First-principles data

At the DFT (r2SCAN) level, AuCr2Se4 [Fd-3m] shows a second-order elastic constant C11 of 97.7 GPa, a second-order elastic constant C12 of 70.7 GPa and a second-order elastic constant C44 of 22.9 GPa.
At the DFT (r2SCAN) level, Ti2Mo2Ni [I4/mmm] shows a resistivity–mean free path product along the worst axis of 24.1 ×10⁻¹⁶ Ω m².
According to DFT (r2SCAN), Rh8GeSb2 [Immm] has a CIELAB lightness L* of 85, an a* of 1, a CIELAB yellow-blue coordinate b* of 2 and a CIELAB chroma of 2.
According to DFT (r2SCAN), CaGa2Ge [Pnma] has a D(EF) of 0.22 per eV per atom.
According to DFT (r2SCAN), MoNi12Ge3 [P4/mmm] has a reflectance at 450 nm of 60 %, a reflectance at 550 nm of 65 %, a reflectance at 633 nm of 68 % and a reflectance at 650 nm of 68 %.
According to hybrid DFT (HSE06), C28H24N6NiO4S4 [P-1] has a calculated electronic band gap of 1.74 eV.
At the DFT (r2SCAN) level, CaPd4Sb2 [P42/mnm] shows a resistivity–mean free path product along the worst axis of 24.8 ×10⁻¹⁶ Ω m².
At the DFT (r2SCAN) level, Mg3Mn2Ga [Fd-3m] shows a Fermi-level DOS projected onto Mn 3d orbitals (per eV per Mn atom) of 0.50, a Fermi-level DOS projected onto Ga 4s orbitals (per eV per Ga atom) of 0.031 and a Fermi-level DOS projected onto Ga 4p orbitals (per eV per Ga atom) of 0.30.
At the hybrid DFT (HSE06) level, C8H16N2O2S2 [P21/c] shows a calculated electronic band gap of 2.94 eV.
According to DFT (r2SCAN), TiNbInC [P-6m2] has a volume of 15.3 Å³ per atom.
At the r²SCAN+U+rVV10 level, Cs2RbMnCl6 [I4/mmm] shows a mean Bader charge on cesium atoms of 0.89 e, a mean Bader charge on rubidium atoms of 0.84 e, a mean Bader charge on manganese atoms of 1.63 e and a mean Bader charge on chlorine atoms of -0.71 e.
According to DFT (r2SCAN), Sc2Au4ZnAl [R-3m] has a small-sphere absorption in water over the 400–700 nm range of 26 μm²/μm³ and a small-sphere absorption in water over the 700–1350 nm range of 3.4 μm²/μm³.